Simulation summary

[DFT-LDA] parallel bilayer of boron phosphide on MoS2 in AbA Bc stacking, sites lettered from the bottom, anions in capitals, strained to a common lattice (remark: not checked against measurements): computed energy band gap = 0.7 eV
[r2SCAN meta-GGA] Zn-Ta co-doped wurtzite AlN with 16.7% Zn and 8.33% Ta on the cation sites, stress-free, one quasi-random Al36Zn8Ta4N48 cell (remark: the same calculation in r2SCAN+rVV10 missed its lab check): ion-clamped dielectric constant perpendicular to c = 4.81, optical dielectric constant along the c-axis = 5.08
[r2SCAN + T-matrix and Boltzmann transport] GaN, Ni-for-Ga substitution (Ni_Ga), neutral, 3 unpaired electrons, 1e20 defects/cm³ (remark: this method missed its lab check; leaves out scattering by the defect's spin or reorientation): average inverse relaxation time for phonon-defect scattering at 1 THz (mass term only) = 0.0011 ns⁻¹, average inverse relaxation time for phonon-defect scattering at 1.5 THz (mass term only) = 0.0059 ns⁻¹, average inverse relaxation time for phonon-defect scattering at 2 THz (mass term only) = 0.019 ns⁻¹, average inverse relaxation time for phonon-defect scattering at 3 THz (mass term only) = 0.12 ns⁻¹, average inverse relaxation time for phonon-defect scattering at 4 THz (mass term only) = 0.58 ns⁻¹, average inverse relaxation time for phonon-defect scattering at 6 THz (mass term only) = 3.9 ns⁻¹
[LAK on r2SCAN geometries] amorphous In-Ga-Zn oxide (In:Ga:Zn = 3:1:1), Ga atom (bonded to 6 O; to 4 O without the defect; 2.32 Å from the defect) at interstitial H (charge -1; as a hydroxyl; nearest metals Ga at 2.3 Å, In at 2.5 Å, In at 2.5 Å, In at 2.8 Å and Ga at 2.9 Å) (remark: such values missed their lab check; a learned potential made the glass; it may ionize in a larger cell; metals trap two of the electrons, and in HSE06 such forms are almost never as stable as charge +1; includes a lasting rearrangement of the glass): C_Q(⁷¹Ga) = -11.8 MHz
[DFT-LDA] AlN:Gd (4.17 cat%), layered hexagonal structure with the layers fixed flat, stress-free, one quasi-random Al46Gd2N48 cell (remark: not checked against measurements): lattice parameter a = 3.307 angstrom, lattice constant c = 4.166 angstrom
[PBE0-D3(BJ)/SMD//B3LYP-D4 with no outer waters and a literature proton hydration energy] reaction [Zn(NH3)2(H2O)4]²⁺ ⇌ [Zn(NH3)2(OH)(H2O)2]⁺ + H2O + H⁺ in aqueous solution (remark: the same calculation in ωB97M-V/SMD missed its lab check; the method's mean absolute error on like measurements is 4.1 log units): dissociation constant (pKa, 25 °C) = 7.6
[rev-vdW-DF2//r2SCAN+rVV10] H-terminated Si(100)-(2×1), one H per surface dimer atom, pyridine adsorbed, 1.18 nm² cell (remark: not checked against measurements): molecular adsorption energy, E(surface + molecule) − E(surface) − E(molecule) = -0.28 eV
[CCSD(T)//PBE0-D3(BJ)] gas-phase reaction TaCl4(NEtMe) → TaCl4(NHMe) + C2H4 (remark: not checked against measurements): ΔrH(298 K) = 83.2 kJ/mol
[r2SCAN+rVV10//rev-vdW-DF2] decomposition of the AlF adsorbate to Al and F adatoms on molybdenum (111) (remark: this method puts whole depositions too far uphill): energy of reaction with all species adsorbed separately = 0.22 eV
[ωB97M-V//ωB97X-D3(BJ)] gaseous RuCl2Br, name: bromodichlororuthenium (remark: not checked against measurements): vertical IE = 9.70 eV, EA_vert = 3.10 eV, adiabatic electron affinity Eea = 3.85 eV, anion VDE = 4.40 eV
[r2SCAN+rVV10 on rescaled r2SCAN geometries] HfN in Fm-3m, O at a vacancy trap on the N sublattice, O next to 6 Hf (remark: not checked against measurements): binding energy Eb between the vacancy and the O interstitial (zero-point vibrations omitted, positive if binding is favourable) = 3.53 eV, O–vacancy binding energy (relative to interstitial O, positive for attraction, with r2SCAN ZPE correction) = 3.60 eV
[rev-vdW-DF2] reaction 3 Ir(Me-amd)(CO)2(g) + 5 SiH3N(CH3)2(g) → Ir3Si5(s) + 3 CH3CHNCH3(g) + 5 CH3NCH2(g) + 3 HCN(g) + 6 CO(g) + 23/2 H2(g), Me-amd: N,N'-dimethylacetamidinate (remark: this method missed its lab check, putting depositions too far uphill): ΔE_elec of reaction = 10.87 eV, reaction Gibbs energy at 200 °C with all gaseous species at partial pressures of 1 bar = -4.03 eV, reaction Gibbs energy at 300 °C with all gaseous species at partial pressures of 1 bar = -6.66 eV, reaction Gibbs energy at 400 °C with all gaseous species at partial pressures of 1 bar = -9.30 eV
[r2SCAN+rVV10] clean β-Si3N4(0001) surface, etch step CHF3(g) → CHF (on 1 N) + 2 F (each on 1 Si), with the surface's Si-N parted (CHF3 breaking its C-F bond), 1.50 nm² cell (remark: the surface is metastable, as it has a lower form): scissile F–C bond length in the transition structure = 2.41 angstrom
[r2SCAN+rVV10 + spin-orbit coupling] C adsorbed on free-standing single-layer 2H-WS2 (remark: the same atoms are lower as another defect; such values missed their lab check): (-/0) thermodynamic transition level above the valence band edge = 1.92 eV, (-/0) thermodynamic transition level below the conduction band edge = -0.21 eV, absolute (0/-1) transition level (vacuum level = 0) = -3.80 eV
[r2SCAN meta-GGA] amorphous InGaZnO4 quenched at 3 K/ps, Zn atom (bonded to 4 O; 3.11 Å from the defect) at an O vacancy holding two H (charge +2; as one H on metal and a hydroxyl; the missing O was bonded to 2 In, 1 Ga and 1 Zn; nearest metals Ga at 1.9 Å, Zn at 2.1 Å, In at 2.3 Å, In at 2.5 Å and Zn at 3.3 Å) (remark: such values missed their lab check; a learned potential made the glass): C_Q (e²qQ/h) of ⁶⁷Zn = 21.0 MHz, EFG asymmetry parameter η = 0.40
[ωB97M(2)//PBE0-D3(BJ)] gas-phase reaction ZrCl3(OMe) → ZrCl2(OMe) + Cl (remark: not checked against measurements): bond dissociation enthalpy at 298 K = 483.2 kJ/mol
[transition-state theory on r2SCAN+rVV10] clean TiN (100) facet, HfCl4 adsorbed on a full inhibitor layer of pyridine (bound by pyridine → C5H4N* + ½ H2; 4.5 per nm²), less one molecule per cell,, 1.78 nm² cell, gas at 10 Pa (remark: not checked against measurements; with estimated vibrations): log10 of the equilibrium fractional coverage by the intact molecule at 250 °C, ignoring reactions = -3.0
[ωB97M-V//ωB97X-D3(BJ)] gas-phase dissociative electron attachment e⁻ + GeMe3(NC4H8) → GeMe2(NC4H8)⁻ + CH3, ligand: pyrrolidino (remark: not checked against measurements): thermochemical threshold at 0 K = 1.94 eV
[r2SCAN meta-GGA] vacant O site near the boundary between non-crystalline Al2O3 and non-crystalline SiO2, 0.6 Å into the amorphous Al2O3 from interface 1 (remark: one site in one model; a metastable level in HSE06; the same calculation in HSE06 missed its lab check): thermodynamic transition level ε(+1/0) relative to the valence band maximum of amorphous Al2O3 = 1.26 eV
[ωB97X-D3(BJ)] gaseous AlCl(NHtBu), name: (tert-butylamido)chloroaluminium: zero-point energy = 3.821 eV
[r2SCAN meta-GGA] interstitial O in amorphous Ga-Zn oxide (Ga:Zn = 1:2), charge -1, with O bonded to Zn at 1.88 Å, Zn at 1.98 Å, Zn at 2.03 Å (remark: a learned potential made the glass): atoms-in-molecules (AIM) charge on that oxygen atom = -1.00 e
[ωB97X-D3(BJ)] gaseous SiF(NH3)⁻, triplet, in loosely held pieces, anion of: amminefluorosilicon: Hirshfeld atomic charge of Si = -0.62 e, Hirshfeld atomic charge of F = -0.30 e, unpaired spin population on silicon from Hirshfeld analysis = 1.84, unpaired spin population on fluorine from Hirshfeld analysis = 0.12
[RPBE//r2SCAN+rVV10] hydroxylated monoclinic HfO2(-111), with 2.3 terminal OH and 2.3 bridging OH per nm², reaction O-H* + O-Hf(OMe)3* → (O)2Hf(OMe)2* + MeOH (later ligand exchange; following O-H* + Hf(OMe)4 → O-Hf(OMe)3* + MeOH; the grafted Hf is bonded to two O of the surface), 1.31 nm² cell (remark: r2SCAN+rVV10 missed its lab check on barriers): barrier height = 2.07 eV, reverse activation barrier measured from the adsorbed final state = 0.02 eV, energetic span δE, max(Ej − Ei) with state j after state i, desorption included = 2.78 eV
[ωB97M-V//ωB97X-D3(BJ)] gas-phase dissociation Rh(Me-amd)(C2H4)⁻ → Rh(C2H4) + Me-amd⁻, Me-amd: N,N'-dimethylacetamidinato (remark: not checked against measurements): dissociation energy at 0 K = 2.13 eV
[r2SCAN ΔSCF] ZrSiO4 in I41/amd, interstitial H, charge -1, atom: Zr with 8 O at 2.13 to 2.29 Å, 4.1 Å from the defect (remark: such values missed their lab check, which had only other elements): Zr 3d core-level binding energy shift from the defect-free crystal = -0.55 eV, initial-state component of the zirconium 3d XPS chemical shift, referenced to the defect-free host = -0.52 eV, screening contribution to the Zr 3d binding-energy shift with respect to the pristine crystal = -0.03 eV
[ωB97M-V//ωB97X-D3(BJ)] exchange reaction Nb(CH3O)5(g) + SiH2Cl2(g) → Nb(CH3O)4Cl(g) + SiH2ClOCH3(g) (remark: not checked against measurements; a lower saddle may exist): H(TS) − ΣH(isolated starting reactants) at 298 K for step 1 of 2 on the singlet path = -19.3 kJ/mol
[ωB97M-V//PBE0-D3(BJ) in PySCF] gas-phase reaction SiH3(NiPr2) → SiH4 + iPrN=CMe2 (remark: not checked against measurements): ΔrH(298 K) = 108.6 kJ/mol
[rev-vdW-DF2] reaction 5 Al3Sc(s) + [Al(N(CH3)2)3]2(g) → 4 Al4C3(s) + AlN(s) + 5 ScN(s) + 18 H2(g) (remark: this method missed its lab check, putting depositions too far uphill): ΔE_elec of reaction = -10.71 eV, reaction Gibbs energy at 200 °C with all gaseous species at partial pressures of 1 bar = -23.68 eV, reaction Gibbs energy at 300 °C with all gaseous species at partial pressures of 1 bar = -25.50 eV, reaction Gibbs energy at 400 °C with all gaseous species at partial pressures of 1 bar = -27.38 eV
[PBE0-D3(BJ)//ωB97X-D3(BJ) (ωB97X-V for some structures)] the reactant complex of the gas-phase reaction Ru(C6H6) + Si(OH)3(Si(OH)3) → Ru(Si(OH)3)2(C6H6), triplet; second reactant: a molecular model of an oxygen vacancy, which is an Si-Si bond; surface modeled: silica (remark: not checked against measurements): relative enthalpy ΔH at 298 K (isolated reactants taken as zero) = -79.0 kJ/mol
[r2SCAN+rVV10//rev-vdW-DF2] NH3* → NH2* + H* on EtCp-precovered Ir(111) (1.2 EtCp/nm²), 1.61 nm² cell (remark: the same calculation in rev-vdW-DF2 missed its lab check on clean surfaces' barriers; any barrier to entering the layer is left out): ETS − E(gas-phase reactant) = 0.09 eV
[HSE06 on r2SCAN+rVV10 geometries] polar orthorhombic (Pca21) HfO2 with Al on 12.5% of the cation sites, Ti on 6.25% of the cation sites and compensating vacancies on 3.12% of the O sites, stress-free, one quasi-random Hf26Al4Ti2O62 cell, uniform polarization reversal with the polar and spacer layers swapping roles (remark: not checked against measurements; the polar phase is strongly distorted): switching barrier Eb = 38.6 meV per formula unit
[r2SCAN meta-GGA] amorphous 4:2:3 indium-gallium-zinc oxide, O atom (bonded to 1 In and 2 Zn; 3.69 Å from the defect) at interstitial H (charge -1; as a hydroxyl; nearest metals Zn at 2.6 Å, In at 2.6 Å, In at 2.7 Å, Ga at 2.8 Å and Ga at 3.1 Å) (remark: not checked against measurements; a learned potential made the glass; it may ionize in a larger cell; metals trap two of the electrons, and in HSE06 such forms are almost never as stable as charge +1; without the cell's charged background, about 0.2 eV higher per unit of positive charge; with the core hole its sign may differ): O 1s XPS binding energy shift (initial-state approximation) referenced to the mean of all O sites in the defect-free film = -0.34 eV, initial-state ΔBE(O 1s) vs. the same atom without the defect = 0.11 eV